Simulation summary

With PBEsol, we obtain for the N_i defect in α-Al2O3 (R-3c) (net charge +3 e) an on-site force constant of N (softest direction) of 24.0 eV/Å², an on-site force constant of N (intermediate direction) of 24.0 eV/Å² and an on-site force constant of N (stiffest direction) of 40.2 eV/Å².